DFT results

According to r²SCAN, an indium-on-gallium substitution (site 4 of 6) in ordered GaP$_{0.5}$Sb$_{0.5}$ (P1, triclinic) (1 of 12 replaced) has a unit cell dimension a of 4.124 Å, a unit-cell parameter b of 7.150 Å, a lattice constant c of 10.85 Å, a mean dopant-site bond length (CN = 4) of 2.641 Å and a volumetric strain based on volume per atom of 1.945 %. According to MACE-MPA-0+D3(BJ) (machine-learned potential), CrTe$_{2}$I (C2/m, monoclinic) (remark: doubtful: it relaxed to a cell whose proportions differ from the given one's by over 8%) has a cell volume per atom of 29.7 Å³ per atom. At the MACE-MPA-0 (machine-learned potential) level, a neutral bismuth-site vacancy (7-fold site) in MnBi$_{2}$Te$_{4}$ (P$\bar{1}$, triclinic) (28-atom cell, μ$_{i}$ = μ$_{i}$(pure element)) (remark: not the ground state) shows an energy of formation of 0.71 eV. At the GGA-PBEsol level, an indium-on-zirconium substitution in beta-zirconium monosilicide (1 of 12 replaced) shows a substitution energy of 3.98 eV.